[HSE] Cl added to a threefold-coordinated Si atom (bonded to three C) near the interface of SiO2 with the polar surfaces of 4H-SiC (model 3), 0.7 Å into the 4H-SiC from interface 1, the Si face, (0001), of 4H-SiC against SiO2 (remark: one site in one model; the site was built around H, so may be tight; a lower structure may be missing; its depth differs with its charge; not checked against measurements): passivation reaction energy referenced to Cl2 molecules, with the Fermi level at midgap of 4H-SiC (negative = exothermic) = -3.07 eV, ΔE_pass for HCl → 1/2 H2 passivation (exothermic < 0), E_F at midgap of 4H-SiC = -2.09 eV
[r²SCAN] O vacancy with added Cl near the amorphous Al2O3/amorphous SiO2 interface, 1.2 Å into the amorphous Al2O3 from interface 1 (remark: one site in one model; a nearby site is lower; a lower state of another sort isn't counted; includes a wider rearrangement of the stack; a lower structure may be missing; not checked against measurements): defect passivation energy, Cl2 molecule reference, mid-gap Fermi level of amorphous Al2O3 (negative = energy released) = -2.12 eV, ΔE_pass for HCl → passivated defect + 1/2 H2, E_F at midgap of a-Al2O3 (negative = exothermic) = -1.15 eV